{"compound": "W2Si", "space_group": "I4/mcm", "method": "r²SCAN", "spectral bandwidth of optical hyperbolicity [eV]": 0.00, "C*": 0.0, "CIE L*": 77, "a*": 0.00, "colour coordinate b*": 0.0, "minimum plasma frequency over polarization directions [eV]": 4.81}
{"compound": "TlZr3S", "space_group": "Cmcm", "method": "r²SCAN", "spectral bandwidth of optical hyperbolicity [eV]": 0.00, "C*": 3, "CIE L*": 76, "a*": 1, "colour coordinate b*": 2, "minimum plasma frequency over polarization directions [eV]": 2.35}
{"compound": "AlMnCu2 Heusler alloy", "method": "r²SCAN", "spectral bandwidth of optical hyperbolicity [eV]": 0.00, "C*": 30, "CIE L*": 75.3, "a*": 17, "colour coordinate b*": 25, "minimum plasma frequency over polarization directions [eV]": 7.26}
{"compound": "FeSiB", "space_group": "Cmcm", "method": "r²SCAN", "spectral bandwidth of optical hyperbolicity [eV]": 0.40, "C*": 2, "CIE L*": 72, "a*": 2, "colour coordinate b*": -0.4, "minimum plasma frequency over polarization directions [eV]": 3.01}
{"compound": "Sr3Zn2Bi4", "space_group": "C2/m", "method": "r²SCAN", "spectral bandwidth of optical hyperbolicity [eV]": 0.28, "C*": 2, "CIE L*": 73, "a*": -2, "colour coordinate b*": -1, "minimum plasma frequency over polarization directions [eV]": 0.90}
{"compound": "MgNd2", "space_group": "Cmcm", "method": "r²SCAN", "spectral bandwidth of optical hyperbolicity [eV]": 0.00, "C*": 2, "CIE L*": 81.9, "a*": 2, "colour coordinate b*": -1, "minimum plasma frequency over polarization directions [eV]": 1.72}
{"compound": "TiScAs", "space_group": "I4/mmm", "method": "r²SCAN", "spectral bandwidth of optical hyperbolicity [eV]": 0.00, "C*": 8, "CIE L*": 73.6, "a*": 1, "colour coordinate b*": 8, "minimum plasma frequency over polarization directions [eV]": 1.91}
{"compound": "Sn7Ni2Ca3", "space_group": "Cmmm", "method": "r2SCAN+rVV10", "spectral bandwidth of optical hyperbolicity [eV]": 0.00, "C*": 7, "CIE L*": 76, "a*": 5, "colour coordinate b*": -6, "minimum plasma frequency over polarization directions [eV]": 2.86}
{"compound": "GaEr4Te3", "space_group": "Cmmm", "method": "r²SCAN", "spectral bandwidth of optical hyperbolicity [eV]": 0.00, "C*": 4, "CIE L*": 62, "a*": 4, "colour coordinate b*": 1, "minimum plasma frequency over polarization directions [eV]": 3.32}
{"compound": "1T-zirconium ditelluride", "space_group": "P-3m1", "method": "r²SCAN", "spectral bandwidth of optical hyperbolicity [eV]": 0.07, "C*": 17, "CIE L*": 66, "a*": 12, "colour coordinate b*": 13, "minimum plasma frequency over polarization directions [eV]": 1.46}
{"compound": "WC-type ZrSe", "space_group": "P-6m2", "method": "r²SCAN", "spectral bandwidth of optical hyperbolicity [eV]": 0.00, "C*": 2, "CIE L*": 74, "a*": 1, "colour coordinate b*": 2, "solar absorptance α_s (flat surface) [%]": 53}
{"compound": "VNb8", "space_group": "I4/mmm", "method": "r²SCAN", "spectral bandwidth of optical hyperbolicity [eV]": 0.00, "C*": 0.0, "CIE L*": 80, "a*": 0.00, "colour coordinate b*": 0.0, "minimum plasma frequency over polarization directions [eV]": 3.91}